When In substituting for Mg in MgRh2Al (space group P4/mmm) (1 in 8) is calculated with DFT-HSE06, the density of states within about 0.4 eV of the Fermi energy is 0.224 states/eV per atom. When a Mo substitutional on Hf (Mo_{Hf}) (next to 6 N) in Hf2Nb2CN3 (space group P4/mmm) (on 1 of 8 sublattice sites) is calculated with r2SCAN+SOC, the density of states within about 0.4 eV of the Fermi energy is 0.338 states/eV per atom. When a Bi substitutional on Ge (Bi_{Ge}) in SnPtGe (space group F-43m) (on 1 of 8 sublattice sites) is calculated with rev-vdW-DF2, the density of states within about 0.4 eV of the Fermi energy is 0.453 states/eV per atom. We ran HSE12s on MgLa2Ni3Sb4 (space group P-4m2) and found that its density of states within about 0.4 eV of the Fermi energy is 0.271 states/eV per atom.